Simulation summary

LDA gives a MgO/CaO superlattice (rock salt, (110) orientation) (3:1 cation layers per repeat, no external stress) (remark: not checked against measurements) an energy relative to 0.75 rock-salt MgO + 0.25 rock-salt CaO of 180.4 meV per formula unit.